Computed values

2H-WSe2 (P63/mmc) with C on 2.08% of the Se sites (6.7×10²⁰ cm⁻³), bulk layered crystal, periodic array of neutral dopants, at the undoped r2SCAN+rVV10 lattice; r2SCAN+rVV10 (remark: not checked against measurements); average linear lattice strain if the cell were allowed to relax -0.099 %; eigenstrain along the c axis -0.136 %; relative linear expansion perpendicular to c expected on cell optimization -0.081 %; relative change in lattice parameter per unit dopant concentration -1.48 Å^3; calculated ΔEg from dopant-induced strain only -0.006 eV
GaAlAs2 (P-4m2) at a substitutional O doping level of 1.4×10²¹/cm³ (6.25% of As positions), ordered alloy, periodic array of neutral dopants, at the undoped r2SCAN lattice, site symmetry mm2; r2SCAN (remark: not checked against measurements; another form is close in energy, and other methods may prefer it); average linear lattice strain if the cell were allowed to relax -0.477 %; eigenstrain along the c axis 0.804 %; relative linear expansion perpendicular to c expected on cell optimization -1.118 %; relative change in lattice parameter per unit dopant concentration -3.49 Å^3; calculated ΔEg from dopant-induced strain only 0.010 eV
AlN (P63mc) with O on 6.25% of the N sites (3.0×10²¹ cm⁻³), periodic array of neutral dopants, at the undoped r2SCAN lattice; r2SCAN (remark: not checked against measurements; rough, as the carriers share unlike valleys); average linear lattice strain if the cell were allowed to relax 0.323 %; eigenstrain along the c axis 0.609 %; relative linear expansion perpendicular to c expected on cell optimization 0.180 %; relative change in lattice parameter per unit dopant concentration 1.08 Å^3; calculated ΔEg from dopant-induced strain only -0.066 eV
β-Ga2O3 (C2/m) with Te on 4.17% of the Ga sites (1.6×10²¹ cm⁻³), periodic array of neutral dopants, site beside 6 O, at the undoped r2SCAN lattice, site symmetry m; r2SCAN (remark: not checked against measurements; another form is close in energy, and other methods may prefer it); average linear lattice strain if the cell were allowed to relax 0.833 %; strain along the a axis on full cell relaxation 0.787 %; strain along the b axis on full cell relaxation 1.430 %; lattice strain normal to a and b if the cell were freed 0.283 %; relative change in lattice parameter per unit dopant concentration 5.25 Å^3; calculated ΔEg from dopant-induced strain only -0.193 eV
R3m-structured InGaZnO4 with 4.9×10²⁰ Sb atoms per cubic centimeter in place of 4% of its In atoms, undoped r2SCAN cell shape and volume, crystal with Ga layers distinct from Zn layers, periodically placed neutral dopants; r2SCAN (remark: not checked against measurements); average linear lattice strain if the cell were allowed to relax 0.092 %; eigenstrain along the c axis 0.016 %; relative linear expansion perpendicular to c expected on cell optimization 0.129 %; relative change in lattice parameter per unit dopant concentration 1.87 Å^3; calculated ΔEg from dopant-induced strain only -0.009 eV
oxygen-doped 2H-MoSe2 (P63/mmc) at a doping level of 3.2×10²⁰ atoms/cm³ (1% Se-site substitution), bulk layered phase, periodic dopants (q = 0), cell fixed to the undoped r2SCAN+rVV10 lattice; r2SCAN+rVV10 (remark: not checked against measurements); average linear lattice strain if the cell were allowed to relax -0.091 %; eigenstrain along the c axis 0.099 %; relative linear expansion perpendicular to c expected on cell optimization -0.185 %; relative change in lattice parameter per unit dopant concentration -2.80 Å^3; calculated ΔEg from dopant-induced strain only 0.008 eV
Si (Fd-3m) with Mn on 0.781% of the Si sites (3.9×10²⁰ cm⁻³), periodic array of neutral dopants, at the undoped r2SCAN lattice; r2SCAN; average linear lattice strain if the cell were allowed to relax 0.044 %; relative change in lattice parameter per unit dopant concentration 1.15 Å^3
lead-doped germanium (Fd-3m) with a substitutional dopant concentration of 3.4×10²⁰ cm⁻³ (0.781 at.%), neutral dopants in a periodic supercell, undoped r2SCAN lattice parameters; r2SCAN; average linear lattice strain if the cell were allowed to relax 0.174 %; relative change in lattice parameter per unit dopant concentration 5.08 Å^3
Ti_Sn-doped Zn2SnO4 (P4122) at 12.5% site fraction, 1.5×10²¹ Ti/cm³, neutral dopants in a periodic supercell, undoped r2SCAN lattice parameters; r2SCAN (remark: not checked against measurements); average linear lattice strain if the cell were allowed to relax -0.268 %; eigenstrain along the c axis -0.311 %; relative linear expansion perpendicular to c expected on cell optimization -0.246 %; relative change in lattice parameter per unit dopant concentration -1.74 Å^3; calculated ΔEg from dopant-induced strain only 0.035 eV
2H-MoTe2 (P63/mmc) with 6.25% of the Te atoms replaced by As (1.6×10²¹ cm⁻³), bulk layered phase, periodic dopants (q = 0), cell fixed to the undoped r2SCAN+rVV10 lattice; r2SCAN+rVV10 (remark: not checked against measurements); average linear lattice strain if the cell were allowed to relax -0.661 %; eigenstrain along the c axis -1.919 %; relative linear expansion perpendicular to c expected on cell optimization -0.033 %; relative change in lattice parameter per unit dopant concentration -4.08 Å^3; calculated ΔEg from dopant-induced strain only -0.100 eV
CdTe (F-43m) at a substitutional N doping level of 2.3×10²⁰ cm⁻³ (Te-site dopant fraction x = 1.56%), neutral dopants in a periodic supercell, undoped r2SCAN+rVV10 lattice parameters; r2SCAN (remark: not checked against measurements); average linear lattice strain if the cell were allowed to relax -0.402 %; relative change in lattice parameter per unit dopant concentration -17.78 Å^3; calculated ΔEg from dopant-induced strain only 0.039 eV
titanium-doped 2H-MoSe2 (P63/mmc) at a doping level of 6.7×10²⁰ atoms/cm³ (4.17% Mo-site substitution), bulk layered phase, periodic dopants (q = 0), cell fixed to the undoped r2SCAN+rVV10 lattice; r2SCAN+rVV10 (remark: not checked against measurements; rough, as the carriers share unlike valleys); average linear lattice strain if the cell were allowed to relax -0.017 %; eigenstrain along the c axis -0.845 %; relative linear expansion perpendicular to c expected on cell optimization 0.397 %; relative change in lattice parameter per unit dopant concentration -0.25 Å^3; calculated ΔEg from dopant-induced strain only -0.049 eV